An unsupported (100) film with a thickness of 1.95 nm, made of Al1 Ir1 (space group Pm-3m) (13 atomic planes, top and bottom surfaces terminated by aluminum) was studied in r2SCAN (remark: the relaxation wasn't fully converged; magnetic here, unlike the bulk, perhaps spuriously), where its DOS at E$_F$ equals 0.195 states/(eV atom). Within LDA on PBEsol geometries, randomly distributed Nb vacancies in niobium disilicide (NbSi$_2$) (space group P6$_2$22) (Nb-site fraction 17%, overall site fraction 5.8/100) is found to have a DOS at E$_F$ of 0.32 states/(eV atom). An unsupported (110) film with a thickness of 0.68 nm, made of molybdenum disilicide (MoSi$_2$) (space group I4/mmm) (slab of 3 atomic layers, ordered O adlayer (5.6 atoms/nm²) on the top surface) was studied in RPBE on rescaled r2SCAN geometries, where its DOS(E$_F$) normalised by the number of atoms in the conductor equals 0.425 states/(eV atom). Within PBEsol on rescaled r2SCAN geometries, a free-standing 1.02 nm thick (100) film of Al3Sc (space group Pm-3m) (5 atomic layers, both faces Al-terminated, with 6 N atoms/nm² adsorbed in an ordered layer on the top face) is found to have a DOS(E$_F$) normalised by the number of atoms in the conductor of 0.313 states/(eV atom). An unsupported (111) film with a thickness of 1.1 nm, made of titanium mononitride (TiN) (space group Fm-3m) (9 atomic planes, top and bottom surfaces terminated by titanium) was studied in r2SCAN (remark: magnetic here, unlike the bulk, perhaps spuriously), where its DOS at E$_F$ equals 0.459 states/(eV atom). Randomly distributed Al vacancies in Al3 Os2 (space group I4/mmm) (Al-site fraction 10%, overall site fraction 6.0/100) was studied in LDA on PBEsol geometries, where its DOS at E$_F$ equals 0.51 states/(eV atom). Within PBEsol + non-self-consistent spin-orbit coupling on rescaled r2SCAN geometries, an unsupported (100) film with a thickness of 0.98 nm, made of Al1 Pt1 (space group P2$_1$3) (thickness 8 atomic layers, two mixed Al/Pt surfaces, each cut 0.92 Å above the underlying Al/Pt layer) is found to have a DOS at E$_F$ of 0.342 states/(eV atom). A free-standing 1.31 nm diameter [111] nanowire of Ag (space group Fm-3m) (55 atoms per repeat) was studied in RPBE on rescaled r2SCAN geometries, where its DOS at E$_F$ equals 0.297 states/(eV atom). A free-standing 0.62 nm thick (111) film of Cu (space group Fm-3m) (3 atomic layers, with 9 N atoms/nm² adsorbed in an ordered layer on the top face) was studied in r2SCAN (remark: the adsorbed layer is unstable against desorbing as molecules), where its DOS(E$_F$) normalised by the number of atoms in the conductor equals 0.400 states/(eV atom). An unsupported (112) film with a thickness of 0.66 nm, made of niobium phosphide (NbP) (space group I4$_1$md) (6 atomic layers thick, inequivalent surfaces, Nb termination on top) was studied in PBEsol on rescaled r2SCAN geometries (remark: functionals differ widely on its moments), where its DOS at E$_F$ equals 1.07 states/(eV atom). Within PBEsol on rescaled r2SCAN geometries, an unsupported (110) film with a thickness of 0.21 nm, made of rhodium aluminide (RhAl) (space group Pm-3m) (1-atomic-layer slab) is found to have a DOS at E$_F$ of 1.19 states/(eV atom). Within PBEsol, randomly distributed B interstitials in iridium (Ir) (space group Fm-3m) (12.0 defects per 100 lattice sites) is found to have a DOS at E$_F$ of 0.99 states/(eV atom). Within PBEsol, amorphous Cu80Al20 (melt-quenched) (remark: one sample is partly crystalline; a learned potential made the glass) is found to have a DOS at E$_F$ of 0.31 states/(eV atom). Within PBEsol on rescaled r2SCAN geometries, a freestanding [0001]-oriented nanowire, 0.99 nm in diameter, of ruthenium metal (Ru) (space group P6$_3$/mmc) (24 atoms/cell) (remark: functionals differ widely on its moments) is found to have a DOS at E$_F$ of 1.99 states/(eV atom). A free-standing 0.48 nm diameter [0001] nanowire of VSi2 (space group P6222) (9 atoms per repeat, as V3Si6) was studied in r2SCAN (remark: partly reconstructed from the ideal cut; magnetic here, unlike the bulk, perhaps spuriously; functionals differ widely on its moments; a lower magnetic state may have been missed), where its DOS at E$_F$ equals 0.388 states/(eV atom). Antisite mixing between the sublattices of Al5 W1 (space group P6$_3$22) (long-range atomic order 0.74, ordered limit 1, random limit 0) was studied in r2SCAN on PBEsol geometries, where its DOS at E$_F$ equals 0.32 states/(eV atom) and its ΔE per atom with respect to the ideal crystal equals 0.090 eV atom⁻¹.